Formula	Case	Functional	Remark	Solution energy (taking up rock-salt SrO and giving off monoclinic HfO2) [eV per Sr]
slab model of the orthorhombic Pca21 Hf$_{0.5}$Zr$_{0.5}$O$_2$ (100) surface (free-standing, 6 cation layers)	polar axis c, Hf and Zr in alternate planes, 1×2 cell, bare, doped with 1 Sr for Hf and 1 O vacancy per 51 Å² cell, dopants in the outermost cation layer at the face with the lower vacuum level before doping	one-shot HSE06 on r²SCAN+rVV10 orbitals and geometries	not checked against measurements	-0.677